crystal	space group	system	method	remark	result
GaIn2P3	No. 71	lattice fixed to that of In2GaAs3	DFT (r2SCAN)	-	mean nearest-neighbour (NN) spacing 2.739 angstrom; mean bond length between the P site and its 6 nearest neighbours 2.789 angstrom
AlAg4Sc5	No. 123	biaxially strained by +1.5% in the (100) plane, cell otherwise fixed	DFT (r2SCAN)	-	mean nearest-neighbour (NN) spacing 2.971 angstrom; shortest center-to-vertex distance in the Al coordination polyhedron 2.986 angstrom; maximum first-shell bond length around aluminum 2.986 angstrom
CoTaSe5	No. 63	lattice fixed to that of TaCoTe5	r2SCAN+rVV10	doubtful: the cells may be in different spin or electronic states, so their differences needn't come from the stated change	mean nearest-neighbour (NN) spacing 2.522 angstrom; mean radius of the first coordination shell around the selenium site 2.507 angstrom
Sn3Zn4SiAs8	No. 5	lattice fixed to that of Zn4SiGe3As8	DFT (r2SCAN)	-	mean nearest-neighbour (NN) spacing 2.378 angstrom; mean bond length between the Sn site and its 4 nearest neighbours 2.578 angstrom
A15 V3Ge	No. 223	shear strain of +1.12% between the [001] and [110] directions	DFT (r2SCAN)	-	mean nearest-neighbour (NN) spacing 2.438 angstrom; shortest center-to-vertex distance in the Ge coordination polyhedron 2.647 angstrom; maximum first-shell bond length around germanium 2.649 angstrom
Ni2FeMn	No. 47	+3% strain along the [001] axis, no transverse cell relaxation	DFT-PBEsol	not the ground state	mean nearest-neighbour (NN) spacing 2.448 angstrom; shortest center-to-vertex distance in the Ni coordination polyhedron 2.448 angstrom; maximum first-shell bond length around nickel 2.537 angstrom
InGa3Al4As8	R3m	on the lattice of InGa3Al4P8	hybrid DFT (HSE06)	-	mean nearest-neighbour (NN) spacing 2.376 angstrom; mean bond length between the As site and its 4 nearest neighbours 2.391 angstrom
Sb2SeS2	-	free-standing 2D crystal, in-plane ε_xx = ε_yy = +1.5%	DFT (r2SCAN)	-	mean nearest-neighbour (NN) spacing 2.524 angstrom; z_max − z_min of the atomic positions 5.108 angstrom; shortest center-to-vertex distance in the Sb coordination polyhedron 2.418 angstrom; maximum first-shell bond length around antimony 3.269 angstrom
Ag2AlO4	I41/a	on the lattice of Ag2InO4	DFT (r2SCAN)	-	mean nearest-neighbour (NN) spacing 1.977 angstrom; mean bond length between the Al site and its 8 nearest neighbours 2.291 angstrom
AuAgS2	No. 12	biaxially strained by +2.25% in the (010) plane, cell otherwise fixed	r2SCAN+D3(BJ)	-	mean nearest-neighbour (NN) spacing 2.392 angstrom; shortest center-to-vertex distance in the Au coordination polyhedron 2.376 angstrom; maximum first-shell bond length around gold 2.376 angstrom
ordered Ge0.5Si0.5O2	No. 113	biaxially strained by +1.6% in the (001) plane, cell otherwise fixed	DFT (r2SCAN)	-	mean nearest-neighbour (NN) spacing 1.795 angstrom; shortest center-to-vertex distance in the O coordination polyhedron 1.779 angstrom; maximum first-shell bond length around oxygen 1.925 angstrom
Au7LaO12	No. 204	lattice fixed to that of LaCu7O12	DFT (r2SCAN)	-	mean nearest-neighbour (NN) spacing 1.950 angstrom; mean radius of the first coordination shell around the gold site 1.939 angstrom
ZrTi2PtSi4	Pm	+1.6% biaxial strain in the (001) plane, other dimensions held	DFT (r2SCAN)	-	mean nearest-neighbour (NN) spacing 2.493 angstrom; shortest center-to-vertex distance in the Ti coordination polyhedron 2.560 angstrom; maximum first-shell bond length around titanium 2.827 angstrom
CdLaPSe	No. 166	lattice fixed to that of LaCdPS	DFT (r2SCAN)	-	mean nearest-neighbour (NN) spacing 2.760 angstrom; mean bond length between the Se site and its 4 nearest neighbours 2.919 angstrom
CdI2-type hafnium(IV) selenide	-	shear strain of +3.38% between the [11-20] and [1-100] directions	HSE06+D3	-	mean nearest-neighbour (NN) spacing 2.646 angstrom; shortest center-to-vertex distance in the Hf coordination polyhedron 2.646 angstrom; maximum first-shell bond length around hafnium 2.675 angstrom
Al3In4N2P5	No. 160	lattice fixed to that of In4Al3N2As5	DFT (r2SCAN)	-	mean nearest-neighbour (NN) spacing 2.346 angstrom; mean bond length between the P site and its 4 nearest neighbours 2.497 angstrom
SnGe2SeTe2	Cm	+1.5% uniaxial strain along [010], other dimensions held	DFT (r2SCAN)	-	mean nearest-neighbour (NN) spacing 2.748 angstrom; shortest center-to-vertex distance in the Ge coordination polyhedron 2.622 angstrom
Co5V4Sb5	No. 82	biaxially strained by +2% in the (100) plane, cell otherwise fixed	DFT (r2SCAN)	-	mean nearest-neighbour (NN) spacing 2.424 angstrom; shortest center-to-vertex distance in the V coordination polyhedron 2.366 angstrom; maximum first-shell bond length around vanadium 2.547 angstrom
HP3-silicon(IV) sulfide	-	shear strain of +3.6% between the [110] and [001] directions	hybrid DFT (HSE06)	-	mean nearest-neighbour (NN) spacing 2.133 angstrom; shortest center-to-vertex distance in the S coordination polyhedron 2.130 angstrom; maximum first-shell bond length around sulfur 2.141 angstrom
phosphoryl tribromide	No. 31	lattice fixed to that of POCl3	HSE06+D3	-	mean nearest-neighbour (NN) spacing 1.876 angstrom; mean radius of the first coordination shell around the bromine site 2.154 angstrom
ZnCu2O4	No. 88	biaxially strained by +2.4% in the (001) plane, cell otherwise fixed	DFT (r2SCAN)	-	mean nearest-neighbour (NN) spacing 1.891 angstrom; shortest center-to-vertex distance in the Cu coordination polyhedron 1.843 angstrom; maximum first-shell bond length around copper 1.852 angstrom
Ru5Nb2	No. 166	lattice fixed to that of Mo2Ru5	DFT (r2SCAN)	-	mean nearest-neighbour (NN) spacing 2.646 angstrom; mean bond length between the Nb site and its 12 nearest neighbours 2.753 angstrom
C11H13ClN2O	P-1	+1.5% uniaxial strain along [100], other dimensions held	HSE06+D3	-	mean nearest-neighbour (NN) spacing 1.155 angstrom; shortest center-to-vertex distance in the O coordination polyhedron 1.004 angstrom; maximum first-shell bond length around oxygen 1.004 angstrom
Na2InAlS4	I-4	on the lattice of Na2InAlSe4	DFT-PBEsol	-	mean nearest-neighbour (NN) spacing 2.502 angstrom; mean bond length between the S site and its 4 nearest neighbours 2.702 angstrom
SrAsF	Cmcm	on the lattice of BaAsF	DFT (r2SCAN)	-	mean nearest-neighbour (NN) spacing 2.566 angstrom; mean bond length between the Sr site and its 4 nearest neighbours 2.600 angstrom
TiMn4Al	F-43m	-4.5% biaxial strain in the (111) plane, other dimensions held	DFT (r2SCAN)	-	mean nearest-neighbour (NN) spacing 2.371 angstrom; shortest center-to-vertex distance in the Mn coordination polyhedron 2.228 angstrom; maximum first-shell bond length around manganese 2.317 angstrom
CuMn7O8	No. 123	lattice fixed to that of Mg7CuO8	DFT (r2SCAN)	-	mean nearest-neighbour (NN) spacing 2.062 angstrom; mean bond length between the Mn site and its 6 nearest neighbours 2.099 angstrom
GeBiTe3	No. 148	lattice fixed to that of GeSbTe3	rev-vdW-DF2	-	mean nearest-neighbour (NN) spacing 2.692 angstrom; mean bond length between the Bi site and its 6 nearest neighbours 3.168 angstrom
InRh2Pu2	No. 127	shear strain of +4.5% between the [110] and [001] directions	DFT-PBEsol	-	mean nearest-neighbour (NN) spacing 2.762 angstrom; shortest center-to-vertex distance in the Pu coordination polyhedron 2.709 angstrom; maximum first-shell bond length around plutonium 2.981 angstrom
ordered Ga0.8Al0.2Sb	No. 8	biaxially strained by +1.6% in the (11-20) plane, cell otherwise fixed	DFT (r2SCAN)	-	mean nearest-neighbour (NN) spacing 2.682 angstrom; shortest center-to-vertex distance in the Ga coordination polyhedron 2.681 angstrom; maximum first-shell bond length around gallium 2.698 angstrom
diterbium trioxide	No. 164	biaxially strained by +2% in the (0001) plane, cell otherwise fixed	DFT-PBEsol	doubtful: the cells may be in different spin or electronic states, so their differences needn't come from the stated change	mean nearest-neighbour (NN) spacing 2.312 angstrom; maximum first-shell bond length around terbium 2.595 angstrom
Y2FeC2	C2/m	+3% biaxial strain in the (001) plane, other dimensions held	DFT-PBEsol	-	mean nearest-neighbour (NN) spacing 2.083 angstrom; shortest center-to-vertex distance in the C coordination polyhedron 1.859 angstrom; maximum first-shell bond length around carbon 1.877 angstrom